Simulation summary

MACE-MPA-0 (machine-learned potential) predicts that the (001) surface of LiFeO2 (space group I41/amd) (8.1 Å film) has a surface energy per unit area of 0.8 J m⁻².

DFT (PBEsol) predicts that CrPtTe₂ (112̄0) (space group P3̄m1, No. 164) (8.3 Å thin film) has a surface energy per unit area of 0.5 J m⁻².

BLYP+D3(BJ) gives the (110) surface of LaSO (space group Cmce) (10.7 Å film) (remark: doubtful: it includes the strain energy of another functional's geometry) a surface energy per unit area of 1.5 J m⁻².

MACE-MPA-0 (machine-learned potential) gives ordered SnS₀.₅Se₀.₅ (112̄0) (space group R3̄m, No. 166) (8.3 Å thin film) a surface energy per unit area of 0.1 J m⁻².

revPBE gives the (100) surface of IrSbS (space group Pmn21) (5.8 Å film) a surface energy per unit area of 1.3 J m⁻².

PW91 gives wurtzite cadmium(II) telluride (101̄0) (8.1 Å thin film) (remark: doubtful: it includes the strain energy of another functional's geometry) a surface energy per unit area of 0.2 J m⁻².

SCAN gives scheelite lutetium vanadate (0 0 1) (11.0 Å thin film) (remark: doubtful: it includes the strain energy of another functional's geometry) a surface energy per unit area of 0.9 J m⁻².

PET-OMAD-S (machine-learned potential) predicts that Ga₂Al₃As₂Sb₃ (0 1 0) (space group Cm, No. 8) (8.5 Å thin film) has a surface energy per unit area of 0.6 J m⁻².

DFT (PBE) gives BiSbSe₃ (1 0 0) (space group Pnma, No. 62) (5.8 Å thin film) a surface energy per unit area of 0.0 J m⁻².

r2SCAN meta-GGA predicts that the (100) surface of TiVCo2Si2 (space group Pmn21) (7.2 Å film) (remark: doubtful: it includes the strain energy of another functional's geometry) has a surface energy per unit area of 3.0 J m⁻².

r2SCAN meta-GGA predicts that oP10-iron tetraboride (0 0 1) (6.0 Å thin film) (remark: doubtful: it includes the strain energy of another functional's geometry) has a surface energy per unit area of 2.6 J m⁻².

PET-OMat-S (machine-learned potential) gives the (010) surface of MnFeP2 (space group Pmn21) (15.5 Å film) a surface energy per unit area of 2.3 J m⁻².

DFT (PBEsol) predicts that the (0 0 1) surface plane of valentinite (diantimony trioxide) (10.8 Å thin film) has a surface energy per unit area of 0.8 J m⁻².

Measurements on the (110) surface of GaAs (F-43m) find a surface energy of 0.76 J/m² ((110) face, fracture surface energy). PET-OMat-S (machine-learned potential) gives the (110) surface of zinc-blende GaAs (space group F-43m) (8.2 Å film) a surface energy per unit area of 0.5 J m⁻².

DFT (PBEsol) gives MnRuP₂ (0 0 1) (space group P2₁/m, No. 11) (18.0 Å thin film) (remark: doubtful) a surface energy per unit area of 2.4 J m⁻².

DFT-LDA gives RuPd₂NiGe₂ (1 0 0) (space group P4/nmm, No. 129) (3.6 Å thin film) (remark: doubtful: it includes the strain energy of another functional's geometry) a surface energy per unit area of 1.7 J m⁻².

DFT (PBEsol) predicts that yellow-phase rubidium lead triiodide (0 1 0) (7.1 Å thin film) has a surface energy per unit area of 0.2 J m⁻².

DFT (PBEsol) gives NaLiH₄N₂ (0 1 0) (space group Fdd2, No. 43) (8.4 Å thin film) a surface energy per unit area of 0.2 J m⁻².

Measurements on Mg (P63/mmc) find a mean surface energy of 0.79 J/m². DFT (PBE) predicts that fcc magnesium metal (0 0 1) (11.3 Å thin film) has a surface energy per unit area of 0.7 J m⁻².

In experiments on In (I4/mmm), the mean surface energy is 0.6 J/m². DFT (PBE) gives fcc indium metal (1 1 0) (8.5 Å thin film) a surface energy per unit area of 0.3 J m⁻².

Measurements on Zr (α (hcp), P63/mmc) find a mean surface energy of 1.9 J/m². r2SCAN meta-GGA predicts that hcp zirconium (0001) (12.9 Å thin film) (remark: doubtful: it includes the strain energy of another functional's geometry) has a surface energy per unit area of 1.7 J m⁻².

PBE+D3(BJ) predicts that ordered Sn₀.₅Si₀.₅O₂ (0 1 0) (space group Cmmm, No. 65) (12.9 Å thin film) (remark: doubtful: it includes the strain energy of another functional's geometry) has a surface energy per unit area of 1.4 J m⁻².

DFT (PBEsol) gives ScVSiGe (0 1 0) (space group Pmc2₁, No. 26) (5.1 Å thin film) a surface energy per unit area of 2.0 J m⁻².

r2SCAN+D3(BJ) predicts that In₆SbAs₂P₃ (101̄0) (space group P31m, No. 157) (19.5 Å thin film) has a surface energy per unit area of 0.6 J m⁻².

SevenNet-l3i5 (machine-learned potential) predicts that ordered In₀.₇₅Al₀.₂₅P (0 1 0) (space group Cm, No. 8) (10.3 Å thin film) has a surface energy per unit area of 0.6 J m⁻².

DFT-LDA gives the (100) surface of D022 ZrAl3 (space group I4/mmm) (7.9 Å film) a surface energy per unit area of 2.0 J m⁻².

DFT (PBEsol) predicts that PdSeS (0 0 1) (space group P2₁/c, No. 14) (5.7 Å thin film) has a surface energy per unit area of 0.6 J m⁻².

PBE+D3 gives rock-salt potassium fluoride (0 0 1) (21.2 Å thin film) (remark: doubtful: it includes the strain energy of another functional's geometry) a surface energy per unit area of 0.3 J m⁻².

DFT (PBE) gives Cd₃ZnSe₂Te₂ (0 1 0) (space group Cm, No. 8) (4.4 Å thin film) a surface energy per unit area of 0.2 J m⁻².

PET-OMat-S (machine-learned potential) gives YAuGe (112̄0) (space group P6₃mc, No. 186) (6.6 Å thin film) a surface energy per unit area of 1.1 J m⁻².

DFT (PBE) gives TlGaAlP₃ (0 1 0) (space group Imm2, No. 44) (8.0 Å thin film) a surface energy per unit area of 0.6 J m⁻².

PET-OMat-S+D3(BJ) (machine-learned potential) gives the (11-20) surface of InAlSe3 (space group R3c) (6.6 Å film) a surface energy per unit area of 0.5 J m⁻².